crystal & symmetry & theory & result \\
\hline
La4CuN & Pmmn & r2SCAN meta-GGA & distance between the nearest lanthanum and nitrogen atoms 2.32 Å; distance between the nearest lanthanum and copper atoms 2.86 Å \\
SrRh6Sn3Si & P-6m2 & r2SCAN meta-GGA & distance between the nearest rhodium and silicon atoms 2.43 Å; distance between the nearest rhodium and tin atoms 2.65 Å; distance between the nearest strontium and tin atoms 3.22 Å \\
MoV6W & Amm2, no. 38 & r2SCAN meta-GGA & minimum V–V interatomic distance 2.58 Å; distance between the nearest vanadium and molybdenum atoms 2.60 Å; distance between the nearest vanadium and tungsten atoms 2.60 Å \\
Li5Ni3Co2O10 & P-1 & r2SCAN+U & distance between the nearest cobalt and oxygen atoms 1.83 Å; distance between the nearest nickel and oxygen atoms 1.92 Å; distance between the nearest lithium and oxygen atoms 1.99 Å \\
B2O3 & C2/m, no. 12 & r2SCAN+rVV10 & distance between the nearest boron and oxygen atoms 1.36 Å \\
Cu5GeP & P4/mmm, no. 123 & r2SCAN meta-GGA & distance between the nearest copper and phosphorus atoms 2.34 Å; minimum Cu–Cu interatomic distance 2.57 Å; distance between the nearest copper and germanium atoms 2.57 Å \\
C6I17Nd12 & C2/c, no. 15 & r2SCAN+rVV10 & minimum C–C interatomic distance 1.38 Å; distance between the nearest neodymium and carbon atoms 2.30 Å; distance between the nearest neodymium and iodine atoms 3.03 Å \\
As2PSbTi4 & P-3m1, no. 164 & r2SCAN meta-GGA & distance between the nearest titanium and phosphorus atoms 2.46 Å; distance between the nearest titanium and arsenic atoms 2.59 Å; distance between the nearest titanium and antimony atoms 2.78 Å \\
B4La2Rh5 & Fmmm, no. 69 & r2SCAN meta-GGA & distance between the nearest rhodium and boron atoms 2.13 Å; distance between the nearest lanthanum and boron atoms 3.05 Å \\
Cr3Mg2NiS8 & R-3m, no. 166 & r2SCAN meta-GGA & distance between the nearest nickel and sulfur atoms 2.37 Å; distance between the nearest chromium and sulfur atoms 2.41 Å; distance between the nearest magnesium and sulfur atoms 2.41 Å \\
Na4Yb2SiP4 & Cc & r2SCAN meta-GGA & distance between the nearest silicon and phosphorus atoms 2.25 Å; distance between the nearest sodium and phosphorus atoms 2.78 Å; distance between the nearest ytterbium and phosphorus atoms 2.85 Å \\
Cu9V4O18Cl2 & P-1 & r2SCAN+U & distance between the nearest vanadium and oxygen atoms 1.65 Å; distance between the nearest copper and oxygen atoms 1.88 Å; distance between the nearest copper and chlorine atoms 2.54 Å \\
Ba3Bi3Pt2 & Cmcm, no. 63 & r2SCAN+rVV10 & distance between the nearest platinum and bismuth atoms 2.79 Å; distance between the nearest barium and bismuth atoms 3.42 Å \\
NaCu2SbCl6 & R-3 & r2SCAN+rVV10 & distance between the nearest copper and chlorine atoms 2.22 Å; distance between the nearest antimony and chlorine atoms 2.67 Å; distance between the nearest sodium and chlorine atoms 2.74 Å \\
C3W2Y2 & C2/m, no. 12 & r2SCAN meta-GGA & distance between the nearest tungsten and carbon atoms 2.05 Å; distance between the nearest yttrium and carbon atoms 2.45 Å \\
Al6Ir5Pt & Cmmm, no. 65 & r2SCAN meta-GGA & distance between the nearest iridium and aluminum atoms 2.58 Å; distance between the nearest platinum and aluminum atoms 2.63 Å \\
CeO6PbRa2 & R-3, no. 148 & r2SCAN meta-GGA & distance between the nearest lead and oxygen atoms 2.18 Å; distance between the nearest cerium and oxygen atoms 2.23 Å; distance between the nearest radium and oxygen atoms 2.96 Å \\
Cs2LiAmAt6 & Fm-3m & r2SCAN+rVV10 & distance between the nearest lithium and astatine atoms 2.99 Å; distance between the nearest americium and astatine atoms 3.15 Å; distance between the nearest cesium and astatine atoms 4.34 Å \\
CdCl6PbSn & P42nm, no. 102 & r2SCAN+rVV10 & distance between the nearest cadmium and chlorine atoms 2.63 Å; distance between the nearest tin and chlorine atoms 2.82 Å; distance between the nearest lead and chlorine atoms 2.87 Å \\
Ba5ScSe6 & C2/m & r2SCAN+rVV10 & distance between the nearest scandium and selenium atoms 2.87 Å; distance between the nearest barium and selenium atoms 3.20 Å \\
Ca2Cr(PO4)2·2H2O & P-1, no. 2 & r2SCAN+U & distance between the nearest hydrogen and oxygen atoms 0.99 Å; distance between the nearest phosphorus and oxygen atoms 1.52 Å; distance between the nearest chromium and oxygen atoms 2.02 Å; distance between the nearest calcium and oxygen atoms 2.35 Å \\
AlRh3 & I4/mmm, no. 139 & r2SCAN meta-GGA & distance between the nearest rhodium and aluminum atoms 2.67 Å; minimum Rh–Rh interatomic distance 2.67 Å \\
F4Fe3O2 & Cmmm, no. 65 & r2SCAN+U & distance between the nearest iron and oxygen atoms 1.92 Å; distance between the nearest iron and fluorine atoms 1.94 Å \\
TiTaAuC & R3m & r2SCAN meta-GGA & distance between the nearest titanium and carbon atoms 2.14 Å; distance between the nearest tantalum and carbon atoms 2.15 Å; distance between the nearest titanium and gold atoms 2.86 Å \\